Computed values

Formula	Space group	Method	Result
PtHgCd	Pmmm	DFT (r2SCAN)	logarithmic mean energy of the phonons that couple in r2SCAN 6.8 meV; product of λ and the phonons' mean square energy 26 meV²
hexagonal CSi₃Zr₅	P6₃/mcm, no. 193	DFT (r2SCAN)	volume 17.3 Å³ per atom
rhombohedral As₂F₁₈Na₃Sb	R3̄, no. 148	r2SCAN, of the electrons alone, at long wavelengths	refractive index 1.369; birefringence 0.004
NiAs-type ILa	-	anisotropic Eliashberg theory in r2SCAN	superconducting temperature by anisotropic Eliashberg theory in r2SCAN 0.0 K
tetragonal CaPaPt₄	I4mm, no. 107	DFT (r2SCAN)	energy of formation -0.97 eV per atom
monoclinic I₂O₂Sr₃	C2/m, no. 12	DD-r2SCANH with spin-orbit coupling	theoretical band gap 5.30 eV
monoclinic Br₆CsPb₂Rb	Pm, no. 6	DFT (r2SCAN)	theoretical least direct gap 2.33 eV
orthorhombic Mg₂Pd₅Zn₃	Cmmm, no. 65	DFT (r2SCAN)	resistivity at 300 K 4.8 μΩ cm
alpha-NaNH2	Fddd	r2SCAN, of the electrons alone, at long wavelengths	refractive index 1.551; birefringence 0.126
cubic BSc₃Sn	Pm3̄m, no. 221	r2SCAN+rVV10	net moment 0.00 μB per atom
monoclinic BBe₃F₁₆K₄Li₃	Cc, no. 9	r2SCAN+rVV10	energy of formation -3.32 eV per atom
RbTl2BSe3	P21/m	r2SCAN+rVV10	theoretical band gap 1.42 eV